Computed values

formula & symmetry & theory & remark & median energy of the optical transitions [eV] \\
\hline
BePb$_3$S$_4$ & No. 215 & rMGGAC & doubtful: so small a gap may close between the k-points & 4.729 \\
Lu$_4$O$_4$Te$_3$ & No. 12 & PBEsol & doubtful: the k-mesh, or the interpolation on it, may be too coarse & 1.240 \\
ordered Hf$_{0.5}$Zr$_{0.5}$S$_2$ & No. 15 & LC-ωPBE & - & 11.38 \\
Ag$_3$AlO$_6$Sc$_2$ & No. 12 & HSE06 & - & 6.869 \\
BeGe$_4$Mg$_3$P$_8$ & No. 5 & evGW@r2SCAN & - & 5.428 \\
C$_4$HfSiZr$_2$ & No. 156 & PBEsol & - & 3.087 \\
SiN2 & Pa-3 & TASK & - & 12.37 \\
ordered Zn$_{0.5}$Hg$_{1.5}$V$_2$O$_7$ & No. 5 & r2SCAN & - & 5.801 \\